AlN6Sc4Y [No. 47] was studied in PET-OMAD-S+D3(BJ) (machine-learned potential), where its lowest optical phonon at the zone centre (negative if imaginary) equals -107.6 cm⁻¹.

AlCuNi2 [No. 225] was studied in PBEsol (remark: without LO-TO splitting), where its highest zone-center phonon equals 331 cm-1.

Within r2SCAN+SOC, Au2BiGe2Sb [No. 6] (-1% uniaxial strain along [001]) is found to have a volume of 22.9 Å³/atom.

Within PBEsol, AuPdZr4 [No. 97] (remark: without LO-TO splitting) is found to have a highest zone-center phonon of 235 cm-1.